Simulation summary

[r2SCAN] Ga4La3Rh4 (I-43m, no. 217): zz component of the Ga electric-field-gradient tensor in its principal axis system = -9.25 ×10²¹ V/m², quadrupole asymmetry parameter for gallium = 0.00, magnitude of CQ(Ga) = 38.2 MHz, maximum gallium nuclear quadrupole resonance (NQR) frequency = 19.1 MHz
[r2SCAN] Sr2Au3Al (Fmmm): zz component of the Al electric-field-gradient tensor in its principal axis system = 3.97 ×10²¹ V/m², quadrupole asymmetry parameter for aluminum = 0.10, magnitude of CQ(Al) = 14.1 MHz, maximum aluminum nuclear quadrupole resonance (NQR) frequency = 4.21 MHz
[r²SCAN+U] CrTiAsO6 (P-31c): zz component of the Cr electric-field-gradient tensor in its principal axis system = -0.113 ×10²¹ V/m², quadrupole asymmetry parameter for chromium = 0.08, magnitude of CQ(Cr) = 0.410 MHz, maximum chromium nuclear quadrupole resonance (NQR) frequency = 0.205 MHz, zz component of the Ti electric-field-gradient tensor in its principal axis system = 3.30 ×10²¹ V/m², quadrupole asymmetry parameter for titanium = 0.00
[r2SCAN] Pt9AuGa2 (P4/mmm): zz component of the Ga electric-field-gradient tensor in its principal axis system = -0.63 ×10²¹ V/m², quadrupole asymmetry parameter for gallium = 0.00, magnitude of CQ(Ga) = 2.62 MHz, maximum gallium nuclear quadrupole resonance (NQR) frequency = 1.31 MHz
[r2SCAN] KO2Y (R-3m, no. 166): zz component of the O electric-field-gradient tensor in its principal axis system = 0.31 ×10²¹ V/m², quadrupole asymmetry parameter for oxygen = 0.00, magnitude of CQ(O) = 0.189 MHz, maximum oxygen nuclear quadrupole resonance (NQR) frequency = 0.057 MHz
[r2SCAN] BiCdClS2 (Pnma, no. 62): zz component of the Bi electric-field-gradient tensor in its principal axis system = -32.0 ×10²¹ V/m², quadrupole asymmetry parameter for bismuth = 0.10, magnitude of CQ(Bi) = 326 MHz, maximum bismuth nuclear quadrupole resonance (NQR) frequency = 54.3 MHz, zz component of the Cd electric-field-gradient tensor in its principal axis system = -7.74 ×10²¹ V/m², quadrupole asymmetry parameter for cadmium = 0.28
[r2SCAN] AsBa2Fe4P3 (Amm2, no. 38): zz component of the Fe electric-field-gradient tensor in its principal axis system = 2.64 ×10²¹ V/m², quadrupole asymmetry parameter for iron = 0.89, zz component of the As electric-field-gradient tensor in its principal axis system = -0.73 ×10²¹ V/m², quadrupole asymmetry parameter for arsenic = 0.96, magnitude of CQ(As) = 5.49 MHz, maximum arsenic nuclear quadrupole resonance (NQR) frequency = 3.13 MHz
[r²SCAN+rVV10] Ba3IrZn (P21/m, no. 11): zz component of the Zn electric-field-gradient tensor in its principal axis system = -6.78 ×10²¹ V/m², quadrupole asymmetry parameter for zinc = 0.07, magnitude of CQ(Zn) = 20.0 MHz, maximum zinc nuclear quadrupole resonance (NQR) frequency = 5.99 MHz